{"formula": "S (sulphur)", "sg": "P3221, #154", "measured": "S (native sulfur, Fddd): band gap 2.6 eV (approximate)", "xc": "r²SCAN+rVV10", "theoretical E_gap [eV]": 2.12}
{"formula": "ordered Li3SbSe0.5S2.5", "sg": "P1, #1", "xc": "PET-OMat-S (machine-learned potential)", "volume per atom [Å^3/atom]": 21.2}